Relaxed structures from a DFT study of these cases:
- N on Si's site with added H near the interface of HfO2 on Si(001)
- N on Si's site near the interface of HfO2 on Si(001)

They can include metastable forms and reference structures, such as a clean host or a free molecule. Learned potentials proposed many of the starting structures, and made any amorphous part.

A periodic cell (H5Hf39NO90Si103, charge -1, net moment 1 μB), relaxed in r2SCAN:
238
Lattice="10.8885 0 0 0 10.8885 0 -0.3885 -0.5417 31.6355" pbc="T T T"
O 1.335 9.336 0.151
O 1.195 4.133 0.267
Si 7.643 8.372 0.372
Si 0.166 10.467 0.391
Si 5.368 10.706 0.422
Si 2.412 3.059 0.527
Si 10.875 5.176 0.645
Si 7.454 3.169 0.723
Si 5.835 4.962 0.713
Si 2.401 8.207 0.675
Si 1.243 1.299 1.667
Si 9.332 9.463 1.682
Si 6.546 1.327 1.832
Si 9.31 4.012 1.918
Si 3.983 4.089 1.912
Si 6.703 6.782 1.886
Si 3.937 9.489 1.868
Si 1.151 6.733 1.957
Si 8.02 -0.032 3.098
Si 10.734 2.587 3.136
Si 2.558 0.001 3.166
Si 5.289 8.11 3.219
Si 10.635 8.137 3.188
Si 5.225 2.644 3.27
Si 2.596 5.424 3.257
Si 8.057 5.456 3.288
Si 9.359 1.287 4.53
Si 1.202 4 4.519
Si 1.162 9.506 4.508
Si 6.673 9.504 4.516
Si 3.884 1.303 4.617
Si 6.633 4.045 4.565
Si 3.919 6.785 4.61
Si 9.392 6.79 4.644
Si 5.298 -0.056 5.911
Si 10.699 -0.056 5.91
Si 2.533 2.679 5.946
Si 8.011 2.672 5.899
Si 5.274 5.397 5.944
Si 10.771 5.385 5.916
Si 2.522 8.146 5.905
Si 7.996 8.157 5.932
Si 1.16 1.312 7.271
Si 6.65 1.312 7.285
Si 3.906 4.039 7.311
Si 9.38 4.039 7.252
Si 1.209 6.759 7.303
Si 6.643 6.781 7.271
Si 3.911 9.478 7.254
Si 9.36 9.486 7.313
Si 2.531 -0.062 8.591
Si 10.716 2.685 8.634
Si 8.038 5.429 8.592
Si 5.26 8.115 8.621
Si 8 -0.045 8.676
Si 5.284 2.67 8.652
Si 2.56 5.406 8.688
Si 10.716 8.111 8.667
Si 6.689 4.086 9.941
Si 3.866 1.278 9.956
Si 9.379 1.335 10.012
Si 1.169 4.032 10.03
Si 9.364 6.744 10.04
Si 3.941 6.775 10.03
Si 1.209 9.48 10.006
Si 6.611 9.452 10.005
Si 5.206 -0.081 11.322
Si 2.534 2.635 11.347
Si 8.028 2.743 11.323
Si 5.33 5.396 11.34
Si -0.131 -0.019 11.36
Si 10.719 5.385 11.429
Si 2.57 8.131 11.381
Si 7.945 8.071 11.381
Si 6.408 1.535 12.494
Si 4.109 3.834 12.598
Si 9.293 9.541 12.612
Si 1.302 6.696 12.741
Si 1.216 1.313 12.808
Si 9.347 4.042 12.83
Si 6.638 6.683 12.828
Si 3.893 9.478 12.8
N 5.232 2.625 13.221
Si 7.846 0.161 13.797
Si 10.699 8.138 13.937
Si 2.806 5.252 14.079
Si 5.232 8.061 14.141
Si 2.58 -0.018 14.228
Si -0.113 2.708 14.186
H 5.542 2.921 14.173
Si 7.961 5.309 14.291
Si 6.673 9.6 15.155
Si 9.201 1.332 15.299
Si 9.475 6.753 15.382
Si 1.129 9.415 15.403
Si 1.369 4.068 15.523
Si 3.962 6.666 15.632
Si 3.899 1.21 15.767
Si 6.598 4.022 15.761
Si 8.133 8.341 16.415
Si 10.327 -0.283 16.53
Si 2.009 7.601 16.608
Si 0.354 5.861 16.683
Si 5.576 -0.042 16.802
Si 7.686 2.288 16.853
Si 2.97 2.997 16.954
Si 5.211 5.216 17.173
O 9.192 9.485 17.195
O 7.003 7.671 17.335
O 6.681 1.048 17.396
O 4.065 4.054 17.703
O 10.599 0.442 17.995
H 2.217 8.016 18.016
O 5.066 9.837 18.023
H 8.462 2.678 18.054
O -0.006 5.417 18.202
O 2.384 2.42 18.388
O 5.729 5.833 18.618
Hf 5.988 8.012 19.035
Hf 9.227 10.249 19.287
Hf 0.991 1.409 19.45
O 7.726 8.998 19.421
O 1.678 10.312 19.536
O 3.906 7.911 19.602
Hf 3.682 10.01 19.705
O 10.57 2.851 19.788
O 8.082 0.901 19.911
O 4.317 1.082 19.931
Hf 10.109 4.877 19.941
O 8.579 6.181 19.853
O 5.959 3.041 20.037
Hf 3.913 3.198 20.139
O 10.126 8.77 20.283
O 2.47 4.588 20.491
Hf 6.823 4.995 20.452
O 8.496 3.798 20.639
O 5.483 9.764 20.655
O 10.487 0.396 20.778
Hf 6.232 0.945 20.77
O 6.526 7.178 20.798
O 2.064 1.978 21.076
O 4.807 5.09 21.061
Hf 3.333 6.635 21.135
Hf 8.4 7.88 21.181
Hf 9.206 2.035 21.37
O 0.328 5.286 21.534
Hf 0.853 9.596 21.467
O 1.508 7.659 21.579
O 2.938 10.095 21.638
O 7.633 9.896 21.901
O 7.309 1.977 22.185
O 4.023 2.909 22.217
Hf 1.661 3.819 22.274
O 4.401 7.688 22.345
O 9.127 6.355 22.425
O 6.892 4.948 22.503
O -0.228 2.838 22.564
O 5.249 0.512 22.652
Hf 3.207 0.902 22.724
Hf 5.709 9.116 22.737
O 10.161 8.737 22.828
O 3.023 5.452 22.936
Hf 0.151 6.772 22.991
Hf 4.999 4.537 23.207
O 1.045 -0.255 23.279
O 7.419 7.977 23.282
O 9.209 0.791 23.408
O 2.038 2.267 23.685
Hf 8.62 9.772 23.721
Hf 7.825 6.021 24.017
Hf 0.205 1.491 24.084
Hf 6.785 1.504 24.087
O 0.856 5.055 24.059
O 1.627 7.745 24.345
O 5.96 3.253 24.405
O 6.67 10.373 24.432
O 3.3 -0.231 24.485
O 5.715 6.003 24.515
O 9.932 6.67 24.843
O 4.967 8.602 24.755
Hf 2.612 6.011 24.943
O 3.651 4.255 25.087
O 8.543 4.427 25.216
Hf 1.659 9.599 25.249
O 0.246 2.872 25.54
O 5.136 1.345 25.603
O 8.856 9.625 25.714
O 0.727 0.416 25.8
O 7.991 1.525 25.773
Hf 10.513 4.817 25.764
O 7.648 7.038 25.861
Hf 4.786 10.286 25.883
Hf 5.67 7.266 26.092
Hf 4.387 3.01 26.39
O 1.409 5.669 26.546
O 3.657 6.843 26.49
Hf 9.406 7.78 26.571
O 0.345 8.724 26.729
Hf 7.801 3.297 26.849
O 3.056 9.5 26.78
O 5.942 4.198 26.895
O 6.232 9.211 27.053
Hf 8.007 -0.124 27.313
O 2.512 2.703 27.337
Hf 0.482 1.837 27.357
O 9.776 3.391 27.361
O 9.897 6.002 27.515
O 4.498 0.332 27.942
O 9.821 0.506 27.866
O 7.102 1.713 28.03
Hf 2.332 6.675 28.114
O 6.11 6.742 28.113
O 8.897 8.906 28.221
O 1.438 0.23 28.552
O 7.828 4.337 28.745
O 3.677 5.298 28.678
Hf -0.067 9.729 28.678
O 4.735 2.961 28.766
Hf 3.125 9.937 28.794
Hf 5.859 4.899 28.878
Hf 10.095 4.634 29.019
O 1.645 8.468 28.994
O 0.537 2.983 29.092
Hf 2.513 3.625 29.149
O 6.939 -0.434 29.195
O 1.204 5.374 29.185
Hf 6.368 8.488 29.173
Hf 5.634 1.175 29.279
O 4.386 8.458 29.25
O 7.491 7.351 30.48
O 10.216 10.236 30.513
O 4.436 -0.023 30.653
O 2.783 2.422 30.729
O 5.363 4.865 30.796
H 7.278 2.291 30.879
O 9.774 5.114 30.917
H 2.665 6.989 31.155
O 6.095 9.013 31.575

A periodic cell (H5Hf39NO90Si103, charge -1, net moment 1 μB), relaxed in r2SCAN:
238
Lattice="10.8885 0 0 0 10.8885 0 -0.3885 -0.5417 31.6355" pbc="T T T"
O 1.365 9.346 0.15
O 1.223 4.144 0.269
Si 7.664 8.375 0.373
Si 0.187 10.467 0.395
Si 5.395 10.714 0.434
Si 2.432 3.061 0.536
Si 0.006 5.178 0.648
Si 7.481 3.168 0.728
Si 5.858 4.96 0.716
Si 2.426 8.214 0.679
Si 1.264 1.301 1.675
Si 9.357 9.461 1.691
Si 6.579 1.327 1.846
Si 9.337 4.012 1.925
Si 4.01 4.088 1.925
Si 6.727 6.782 1.888
Si 3.963 9.492 1.875
Si 1.173 6.738 1.959
Si 8.052 -0.032 3.113
Si 10.76 2.591 3.148
Si 2.585 0.003 3.174
Si 5.315 8.112 3.225
Si 10.664 8.139 3.201
Si 5.26 2.643 3.284
Si 2.619 5.432 3.266
Si 8.084 5.459 3.293
Si 9.394 1.288 4.548
Si 1.229 4.005 4.531
Si 1.194 9.508 4.523
Si 6.701 9.501 4.527
Si 3.914 1.301 4.626
Si 6.673 4.045 4.579
Si 3.946 6.791 4.623
Si 9.42 6.787 4.655
Si 5.328 -0.057 5.924
Si 10.74 -0.05 5.93
Si 8.057 2.676 5.924
Si 5.301 5.391 5.946
Si 10.796 5.386 5.936
Si 2.556 8.156 5.93
Si 8.021 8.15 5.943
Si 2.568 2.683 5.95
Si 1.212 1.32 7.289
Si 6.676 1.32 7.295
Si 3.937 4.038 7.325
Si 9.433 4.032 7.297
Si 1.241 6.756 7.32
Si 6.667 6.763 7.277
Si 3.948 9.49 7.287
Si 9.388 9.486 7.312
Si 2.592 -0.019 8.636
Si 8.044 5.405 8.614
Si 5.283 8.088 8.632
Si 8.031 -0.04 8.67
Si -0.078 2.695 8.684
Si 5.31 2.67 8.675
Si 2.594 5.4 8.709
Si 10.744 8.117 8.667
Si 3.919 1.322 10.047
Si 9.426 1.338 9.996
Si 6.687 4.073 9.99
Si 9.387 6.73 10.017
Si 6.638 9.44 9.977
Si 1.246 9.498 9.989
Si 1.293 4.017 10.126
Si 3.967 6.75 10.063
Si 5.251 -0.119 11.322
Si -0.084 -0.005 11.35
Si 8.075 2.727 11.31
Si 7.98 8.076 11.347
Si 5.333 5.371 11.418
Si 10.742 5.383 11.407
Si 2.577 8.139 11.368
Si 2.718 2.708 11.563
Si 6.67 1.3 12.487
Si 9.381 9.483 12.57
Si 1.207 6.795 12.715
Si 1.23 1.342 12.809
Si 9.364 4.054 12.798
Si 6.651 6.739 12.795
Si 3.893 9.474 12.792
Si 4.1 4.125 13.023
H 5.845 2.085 13.449
Si 8.015 0.004 13.787
Si 10.652 8.129 13.953
Si 2.599 5.499 14.11
Si 5.212 8.064 14.145
Si 2.54 -0.041 14.198
Si -0.123 2.732 14.18
Si 7.944 5.327 14.204
N 4.934 3.632 14.407
Si 6.662 9.596 15.133
Si 9.186 1.349 15.28
Si 6.26 4.024 15.389
Si 9.429 6.735 15.4
Si 1.07 9.431 15.406
Si 1.316 4.121 15.519
Si 3.83 1.189 15.72
Si 3.873 6.76 15.675
Si 8.096 8.344 16.411
Si 10.281 -0.256 16.534
Si 7.453 2.319 16.576
Si 0.318 5.883 16.718
Si 1.936 7.666 16.678
Si 5.511 -0.055 16.752
Si 2.917 2.997 16.905
Si 5.134 5.225 17.114
O 9.155 9.496 17.188
O 6.586 1.088 17.315
O 6.981 7.645 17.328
O 4.031 4.033 17.642
H 8.084 3.101 17.685
O 10.561 0.444 18.007
O 5.042 9.833 17.997
H 2.077 8.123 18.082
O -0.043 5.44 18.234
O 2.333 2.417 18.342
O 5.732 5.779 18.551
Hf 5.959 8.003 19.011
Hf 9.194 10.246 19.286
Hf 0.965 1.413 19.436
O 7.691 8.992 19.405
O 1.65 10.318 19.535
O 3.885 7.896 19.58
Hf 3.655 10.004 19.689
O 10.538 2.851 19.778
O 8.547 6.171 19.847
O 8.047 0.913 19.87
O 4.285 1.076 19.905
O 5.925 3.027 20.032
Hf 10.081 4.874 19.959
Hf 3.882 3.191 20.131
O 10.09 8.764 20.288
Hf 6.792 4.983 20.424
O 2.442 4.585 20.478
O 8.461 3.789 20.628
O 5.455 9.761 20.638
Hf 6.204 0.945 20.749
O 10.453 0.393 20.771
O 6.49 7.16 20.762
O 4.78 5.085 21.035
O 2.042 1.98 21.061
Hf 3.309 6.634 21.124
Hf 8.36 7.868 21.165
Hf 9.181 2.028 21.356
O 0.313 5.287 21.542
Hf 0.828 9.598 21.459
O 1.487 7.662 21.57
O 2.92 10.09 21.625
O 7.611 9.896 21.883
O 7.286 1.964 22.168
O 3.995 2.909 22.205
Hf 1.641 3.819 22.269
O 4.383 7.688 22.33
O 9.11 6.36 22.416
O 6.867 4.957 22.482
O 5.222 0.511 22.636
O -0.254 2.835 22.552
Hf 3.179 0.896 22.717
Hf 5.679 9.125 22.726
O 10.153 8.745 22.839
O 3.008 5.451 22.926
Hf 0.135 6.777 22.989
Hf 4.983 4.536 23.193
O 1.036 -0.245 23.263
O 7.39 7.974 23.256
O 9.185 0.786 23.402
O 2.013 2.267 23.675
Hf 8.597 9.766 23.709
Hf 7.804 6.018 24.005
Hf 0.181 1.491 24.076
Hf 6.77 1.503 24.075
O 0.842 5.055 24.055
O 1.616 7.743 24.34
O 5.949 3.253 24.38
O 6.643 10.372 24.419
O 3.286 -0.232 24.478
O 5.696 6 24.506
O 4.947 8.598 24.749
O 9.915 6.669 24.836
Hf 2.599 6.005 24.937
O 3.636 4.249 25.081
O 8.526 4.427 25.206
Hf 1.644 9.597 25.243
O 0.228 2.871 25.533
O 5.121 1.349 25.596
O 8.835 9.624 25.703
O 0.71 0.414 25.79
O 7.973 1.525 25.764
Hf 10.496 4.816 25.758
O 7.63 7.041 25.845
Hf 4.776 10.286 25.875
Hf 5.654 7.265 26.087
Hf 4.369 3.008 26.392
O 1.393 5.664 26.539
O 3.642 6.836 26.488
Hf 9.389 7.781 26.562
O 0.329 8.724 26.72
Hf 7.786 3.297 26.843
O 3.044 9.497 26.771
O 5.928 4.197 26.885
O 6.218 9.212 27.044
Hf 7.994 -0.121 27.306
O 2.495 2.702 27.337
Hf 0.468 1.836 27.351
O 9.762 3.39 27.355
O 9.88 6.003 27.509
O 4.485 0.333 27.938
O 9.809 0.503 27.862
O 7.094 1.716 28.025
Hf 2.312 6.664 28.108
O 6.096 6.744 28.111
O 8.882 8.905 28.214
O 1.426 0.225 28.543
O 7.815 4.34 28.738
O 3.661 5.295 28.685
Hf -0.079 9.726 28.675
O 4.722 2.962 28.756
Hf 3.115 9.93 28.781
Hf 5.843 4.898 28.873
Hf 10.075 4.631 29.017
O 1.636 8.46 28.981
O 0.519 2.977 29.091
O 6.932 -0.431 29.183
Hf 2.495 3.62 29.154
O 1.185 5.368 29.179
Hf 6.373 8.489 29.174
Hf 5.623 1.175 29.276
O 4.392 8.478 29.263
O 7.504 7.356 30.478
O 10.225 10.225 30.516
O 4.463 -0.004 30.671
O 2.789 2.42 30.729
O 5.375 4.856 30.797
H 7.3 2.286 30.885
O 9.781 5.105 30.92
H 2.685 6.995 31.155
O 6.119 9.02 31.578

A periodic cell (H5Hf39NO90Si103), relaxed in r2SCAN:
238
Lattice="10.8885 0 0 0 10.8885 0 -0.3885 -0.5417 31.6355" pbc="T T T"
O 1.298 9.365 0.16
O 1.154 4.165 0.28
Si 7.613 8.408 0.402
Si 0.133 10.503 0.396
Si 5.333 10.73 0.429
Si 2.374 3.1 0.554
Si 10.834 5.214 0.646
Si 5.799 5.002 0.721
Si 2.359 8.239 0.702
Si 7.404 3.199 0.751
Si 1.197 1.34 1.682
Si 9.295 9.512 1.702
Si 6.486 1.365 1.862
Si 3.935 4.149 1.93
Si 9.264 4.058 1.929
Si 6.654 6.823 1.903
Si 3.89 9.532 1.886
Si 1.094 6.773 1.979
Si 7.974 0.009 3.123
Si 2.509 0.047 3.185
Si 10.684 2.631 3.15
Si 5.241 8.154 3.238
Si 10.586 8.184 3.215
Si 5.163 2.701 3.295
Si 2.543 5.473 3.285
Si 8.006 5.5 3.305
Si 1.143 4.046 4.541
Si 6.622 9.546 4.542
Si 1.111 9.56 4.535
Si 9.31 1.338 4.555
Si 3.816 1.36 4.641
Si 6.574 4.104 4.591
Si 3.865 6.841 4.636
Si 9.33 6.839 4.667
Si 5.246 0.006 5.919
Si 10.651 -0.002 5.948
Si 7.946 2.719 5.914
Si 10.703 5.429 5.936
Si 2.474 8.209 5.933
Si 2.458 2.727 5.983
Si 5.22 5.463 5.981
Si 7.937 8.2 5.971
Si 1.086 1.372 7.34
Si 6.593 1.36 7.311
Si 3.85 4.085 7.328
Si 9.296 4.087 7.27
Si 1.148 6.811 7.304
Si 6.576 6.85 7.338
Si 9.299 9.54 7.342
Si 3.861 9.564 7.273
Si 2.509 0.02 8.644
Si 7.956 5.45 8.64
Si 7.936 0.007 8.717
Si 5.225 2.715 8.677
Si 10.58 2.73 8.687
Si 2.496 5.459 8.68
Si 5.209 8.247 8.673
Si 10.661 8.158 8.675
Si 3.846 1.359 10.047
Si 1.075 4.092 10
Si 6.599 4.102 10.009
Si 9.293 6.791 10.035
Si 3.865 6.867 9.992
Si 1.158 9.544 9.994
Si 9.235 1.388 10.119
Si 6.549 9.586 10.119
Si 2.429 2.722 11.327
Si 5.244 5.507 11.294
Si 10.717 0.024 11.363
Si 10.656 5.441 11.415
Si 7.897 8.111 11.396
Si 2.504 8.191 11.369
Si 5.185 0.089 11.535
Si 7.839 2.763 11.509
Si 3.763 4.21 12.52
Si 9.341 9.497 12.604
Si 1.181 6.809 12.722
Si 1.2 1.338 12.799
Si 9.331 4.053 12.801
Si 6.581 6.703 12.816
Si 3.864 9.472 12.8
Si 6.447 1.511 13.031
H 4.607 3.362 13.38
Si 7.994 0.029 13.859
Si 10.663 8.158 13.992
Si 2.586 5.459 14.065
Si 2.652 0.044 14.191
Si -0.145 2.712 14.164
Si 7.882 5.241 14.213
Si 5.207 8.063 14.162
N 5.712 2.193 14.56
Si 6.726 9.523 15.172
Si 9.294 1.264 15.34
Si 9.439 6.662 15.407
Si 1.204 9.425 15.436
Si 4.321 1.387 15.452
Si 6.484 3.606 15.511
Si 1.331 4.053 15.47
Si 3.937 6.653 15.64
Si 8.153 8.266 16.446
Si 10.382 10.534 16.567
Si 0.359 5.814 16.69
Si 2.005 7.575 16.651
Si 5.642 -0.078 16.782
Si 2.963 2.877 16.771
Si 7.755 2.187 16.863
Si 5.113 5.014 17.065
O 9.238 9.402 17.195
O 7.008 7.588 17.342
O 6.773 0.958 17.437
O 3.941 3.936 17.649
O 10.598 0.363 18.034
O 2.292 2.023 17.985
H 8.422 2.835 18.017
O 5.024 9.826 17.959
H 2.156 7.986 18.066
O 0.027 5.38 18.21
O 5.819 5.569 18.433
Hf 5.994 7.974 19.012
Hf 9.263 10.186 19.308
Hf 1.045 1.348 19.407
O 7.731 8.958 19.398
O 1.703 10.237 19.54
O 3.939 7.841 19.558
Hf 3.71 9.972 19.692
O 10.644 2.805 19.76
O 8.633 6.111 19.84
O 8.145 0.866 19.886
O 4.381 1.03 19.897
O 6.04 2.958 20.032
Hf 10.173 4.819 19.953
Hf 4.017 3.147 20.229
O 10.131 8.702 20.323
Hf 6.881 4.902 20.4
O 2.531 4.527 20.462
O 8.562 3.737 20.638
O 5.515 9.68 20.615
O 6.544 7.056 20.681
O 10.539 0.344 20.769
Hf 6.302 0.843 20.762
O 2.161 1.961 21.003
O 4.866 5.019 21.028
Hf 3.375 6.586 21.124
Hf 8.395 7.797 21.147
Hf 9.261 1.973 21.368
O 0.394 5.261 21.53
Hf 0.898 9.558 21.475
O 1.568 7.623 21.573
O 2.996 10.045 21.627
O 7.639 9.896 21.881
O 7.359 1.905 22.171
O 4.108 2.851 22.247
Hf 1.703 3.789 22.26
O 4.475 7.63 22.311
O 9.185 6.342 22.412
O -0.175 2.804 22.54
O 6.95 4.935 22.466
O 5.281 0.446 22.63
Hf 3.237 0.842 22.735
Hf 5.72 9.1 22.756
O 3.083 5.401 22.921
O 10.244 8.733 22.877
Hf 0.206 6.752 22.994
O 1.13 -0.249 23.246
Hf 5.078 4.51 23.213
O 7.441 7.942 23.208
O 9.276 0.744 23.386
O 2.079 2.245 23.654
Hf 8.657 9.737 23.699
O 0.904 5.026 24.05
Hf 7.877 5.994 24.003
Hf 0.253 1.465 24.08
Hf 6.821 1.473 24.078
O 1.689 7.708 24.34
O 6.078 3.249 24.385
O 6.701 10.338 24.436
O 3.345 -0.272 24.48
O 5.766 5.978 24.504
O 4.996 8.573 24.748
O 9.976 6.643 24.832
Hf 2.662 5.963 24.941
O 3.712 4.209 25.092
O 8.584 4.412 25.202
Hf 1.696 9.558 25.26
O 0.292 2.848 25.533
O 5.149 1.34 25.566
O 8.897 9.605 25.693
O 0.77 0.389 25.787
O 8.031 1.498 25.751
Hf 10.553 4.791 25.761
O 7.687 7.043 25.821
Hf 4.826 10.269 25.883
Hf 5.71 7.241 26.09
Hf 4.395 2.969 26.43
O 1.448 5.642 26.539
O 3.696 6.815 26.482
Hf 9.448 7.763 26.56
O 0.388 8.697 26.723
Hf 7.819 3.277 26.824
O 3.091 9.479 26.777
O 5.956 4.169 26.897
O 6.261 9.187 27.044
Hf 8.042 -0.149 27.297
O 9.796 3.369 27.343
Hf 0.503 1.815 27.356
O 2.529 2.681 27.355
O 9.924 5.98 27.5
O 4.526 0.325 27.924
O 9.85 0.482 27.853
O 7.119 1.686 27.998
Hf 2.362 6.661 28.11
O 6.154 6.721 28.108
O 8.933 8.886 28.207
O 1.459 0.214 28.551
O 7.851 4.311 28.73
O 3.698 5.279 28.672
Hf -0.045 9.713 28.698
O 4.757 2.941 28.785
Hf 3.15 9.929 28.797
Hf 5.882 4.878 28.88
Hf 10.104 4.617 29.012
O 1.668 8.459 28.998
O 0.545 2.971 29.088
O 6.965 -0.456 29.186
Hf 2.518 3.621 29.165
O 1.222 5.365 29.178
O 4.403 8.436 29.235
Hf 6.382 8.472 29.172
Hf 5.67 1.155 29.272
O 7.483 7.377 30.515
O 10.203 10.261 30.507
O 4.426 -0.026 30.631
O 2.763 2.452 30.765
O 5.372 4.884 30.795
H 7.224 2.308 30.906
O 9.763 5.137 30.897
H 2.63 7.01 31.192
O 6.068 9.043 31.599

A periodic cell (H5Hf39NO90Si103), relaxed in r2SCAN:
238
Lattice="10.8885 0 0 0 10.8885 0 -0.3885 -0.5417 31.6355" pbc="T T T"
O 1.346 9.33 0.156
O 1.213 4.131 0.272
Si 7.651 8.362 0.377
Si 0.177 10.461 0.4
Si 5.375 10.694 0.424
Si 2.427 3.055 0.538
Si 7.466 3.158 0.73
Si 5.845 4.952 0.723
Si 0 5.169 0.653
Si 2.409 8.201 0.686
Si 1.256 1.294 1.678
Si 9.343 9.455 1.692
Si 6.559 1.313 1.837
Si 9.323 4.004 1.924
Si 3.996 4.08 1.935
Si 6.713 6.774 1.895
Si 3.947 9.481 1.878
Si 1.16 6.727 1.97
Si 8.033 -0.042 3.113
Si 10.746 2.583 3.148
Si 2.571 -0.005 3.178
Si 5.3 8.104 3.23
Si 10.647 8.13 3.205
Si 5.246 2.627 3.285
Si 2.605 5.422 3.277
Si 8.071 5.449 3.296
Si 9.376 1.281 4.547
Si 1.21 3.995 4.539
Si 1.179 9.5 4.526
Si 6.684 9.493 4.534
Si 3.901 1.287 4.633
Si 6.656 4.033 4.579
Si 3.931 6.784 4.63
Si 9.402 6.779 4.66
Si 5.309 -0.074 5.939
Si 10.724 -0.057 5.929
Si 8.036 2.667 5.926
Si 10.776 5.376 5.945
Si 2.54 8.148 5.936
Si 8.003 8.142 5.949
Si 2.555 2.674 5.952
Si 5.288 5.383 5.95
Si 1.203 1.309 7.287
Si 6.655 1.314 7.299
Si 3.916 4.037 7.328
Si 9.406 4.023 7.304
Si 1.22 6.754 7.324
Si 6.653 6.752 7.286
Si 3.934 9.462 7.309
Si 9.369 9.483 7.312
Si 2.574 -0.036 8.64
Si 8.025 5.401 8.633
Si 8.009 -0.047 8.669
Si -0.1 2.679 8.673
Si 5.288 2.673 8.676
Si 2.573 5.401 8.715
Si 5.273 8.056 8.664
Si 10.723 8.114 8.671
Si 3.91 1.307 10.039
Si 9.405 1.331 9.987
Si 6.668 4.062 10.006
Si 9.369 6.735 10.032
Si 6.62 9.44 9.987
Si 1.227 9.486 9.997
Si 1.244 4.03 10.11
Si 3.943 6.717 10.109
Si 5.272 -0.087 11.333
Si -0.126 -0.026 11.341
Si 8.05 2.702 11.305
Si 10.723 5.396 11.434
Si 2.566 8.146 11.394
Si 7.962 8.08 11.362
Si 2.635 2.67 11.512
Si 5.313 5.318 11.488
Si 6.619 1.369 12.526
Si 9.376 9.467 12.603
Si 1.158 1.35 12.79
Si 9.31 4.059 12.788
Si 1.237 6.768 12.754
Si 6.595 6.771 12.813
Si 3.881 9.528 12.782
Si 3.991 4 13.003
Si 7.982 0.042 13.752
H 5.598 2.424 13.774
Si 10.689 8.143 13.996
Si 2.583 0.1 14.17
Si -0.169 2.76 14.171
Si 7.87 5.343 14.193
Si 2.623 5.449 14.186
Si 5.181 8.128 14.161
N 4.92 3.075 14.41
Si 6.615 9.693 15.127
Si 9.165 1.362 15.264
Si 3.987 1.689 15.434
Si 9.338 6.791 15.442
Si 1.11 9.528 15.436
Si 6.243 3.999 15.487
Si 1.2 4.176 15.552
Si 3.855 6.821 15.701
Si 8.007 8.43 16.428
Si 10.26 -0.217 16.542
Si 5.456 0.183 16.63
Si 7.525 2.365 16.637
Si 0.24 5.959 16.744
Si 1.897 7.714 16.694
Si 2.814 3.096 16.912
Si 5.033 5.271 17.143
O 9.132 9.529 17.181
O 6.6 1.167 17.333
O 6.847 7.782 17.328
H 8.17 3.151 17.727
O 3.894 4.139 17.684
O 4.684 10.186 17.771
O 10.537 0.471 18.012
H 2.068 8.104 18.11
O 2.317 2.287 18.236
O -0.026 5.472 18.262
O 5.76 5.762 18.528
Hf 5.973 7.989 19.12
Hf 9.214 10.24 19.297
Hf 0.965 1.413 19.447
O 7.738 8.954 19.419
O 3.899 7.913 19.543
O 1.635 10.313 19.511
Hf 3.648 10.044 19.607
O 10.546 2.856 19.768
O 8.558 6.156 19.846
O 8.066 0.904 19.87
O 4.283 1.099 19.979
O 5.958 3.024 20.018
Hf 10.099 4.869 19.983
Hf 3.922 3.199 20.195
O 10.125 8.751 20.28
Hf 6.826 4.955 20.45
O 2.462 4.583 20.485
O 5.496 9.749 20.478
Hf 6.221 0.927 20.745
O 8.488 3.779 20.664
O 10.467 0.386 20.777
O 6.525 7.123 20.796
O 4.804 5.079 21.04
O 2.055 2.002 21.051
Hf 3.312 6.635 21.123
Hf 8.416 7.864 21.187
Hf 9.193 2.01 21.38
Hf 0.855 9.588 21.452
O 0.34 5.284 21.553
O 1.508 7.651 21.57
O 2.929 10.089 21.583
O 7.602 9.881 21.878
O 7.29 1.943 22.177
O 4.032 2.898 22.232
Hf 1.656 3.816 22.287
O 4.401 7.709 22.294
O 9.132 6.333 22.416
O 6.889 4.932 22.499
O 5.237 0.444 22.605
O -0.236 2.832 22.553
Hf 3.196 0.865 22.701
Hf 5.701 9.119 22.745
O 10.149 8.726 22.814
O 3.033 5.464 22.925
Hf 0.156 6.769 23.002
Hf 5.002 4.539 23.217
O 1.053 -0.259 23.255
O 7.42 7.968 23.263
O 9.209 0.778 23.387
O 2.034 2.248 23.665
Hf 8.612 9.763 23.716
Hf 7.832 6.008 24.017
Hf 0.205 1.482 24.08
Hf 6.787 1.5 24.096
O 0.868 5.046 24.062
O 1.63 7.739 24.336
O 5.957 3.248 24.405
O 6.672 10.37 24.418
O 3.309 -0.255 24.46
O 5.724 6.001 24.508
O 4.985 8.593 24.733
O 9.937 6.661 24.838
Hf 2.619 6.009 24.949
O 3.655 4.253 25.079
O 8.55 4.42 25.214
Hf 1.661 9.589 25.251
O 0.254 2.865 25.533
O 5.134 1.333 25.591
O 8.86 9.618 25.7
O 0.733 0.409 25.787
O 7.998 1.524 25.759
Hf 10.522 4.809 25.769
O 7.657 7.035 25.849
Hf 4.784 10.275 25.881
Hf 5.684 7.262 26.098
Hf 4.397 3.006 26.387
O 1.418 5.672 26.548
O 3.668 6.845 26.486
Hf 9.417 7.774 26.572
O 0.35 8.72 26.72
O 3.058 9.5 26.772
Hf 7.813 3.292 26.858
O 5.953 4.192 26.893
O 6.229 9.199 27.041
Hf 8.018 -0.134 27.314
O 2.524 2.699 27.334
Hf 0.495 1.832 27.355
O 9.792 3.389 27.359
O 9.903 5.997 27.514
O 4.507 0.321 27.938
O 9.83 0.502 27.859
O 7.11 1.699 28.02
Hf 2.352 6.672 28.124
O 6.126 6.732 28.112
O 8.905 8.905 28.213
O 1.446 0.225 28.544
O 7.838 4.324 28.745
O 3.693 5.288 28.675
Hf -0.059 9.727 28.686
O 4.748 2.95 28.761
Hf 3.134 9.934 28.801
Hf 5.869 4.888 28.885
Hf 10.113 4.629 29.025
O 1.649 8.466 28.99
O 0.551 2.976 29.09
O 6.944 -0.449 29.185
Hf 2.527 3.616 29.154
O 1.219 5.369 29.184
O 4.38 8.434 29.231
Hf 6.367 8.475 29.182
Hf 5.644 1.164 29.278
O 7.496 7.341 30.482
O 10.229 10.231 30.518
O 4.442 -0.044 30.645
O 2.8 2.421 30.737
O 5.371 4.848 30.801
H 7.284 2.281 30.884
O 9.792 5.107 30.92
H 2.671 6.982 31.164
O 6.098 9 31.568
